Calculated properties

According to DFT (PBEsol), LiVRuSi [F-43m] has a frequency of the lowest Γ-point optical mode (negative values denote imaginary frequencies) of 250.3 cm^-1.